When the (100) surface of Sr4CaS5 (I4/mmm) (6.3 Å film) is calculated with optB88-vdW (remark: doubtful: it includes the strain energy of another functional's geometry), the surface formation energy is 1.11 J m⁻².
When a (110)-oriented surface of tetragonal intermetallic Nb4Mo (I4/m) (5.1 Å film) is calculated with mBEEF (remark: doubtful: it includes the strain energy of another functional's geometry), the surface formation energy is 2.53 J m⁻².